DFT results

Formula & System & Method & Remark & Adsorption energy before reaction (negative if bound) [eV] & Reaction energy (from the separated reactants to the product) [eV] & Reaction energy (from the separated reactants to the product, at the best site found) [eV] \\
\hline
bare α-Al2O3(0001) & reaction SiH2(NEt2)2 → SiH2(NEt2)* + NEt2* (dissociative adsorption), 1.37 nm² cell & r2SCAN+rVV10 & not checked against measurements & -3.38 & -1.87 & -2.09 \\
α-cristobalite SiO2(101) with 4.9 single silanols per nm² & etch step (*O)3SiF + HF(g) → (*O)2SiF2 + *OH (HF breaking the Si-O back bond; biaxially strained by -4%), 1.50 nm² cell & r2SCAN+rVV10 & not checked against measurements & -0.71 & 0.15 & -0.52 \\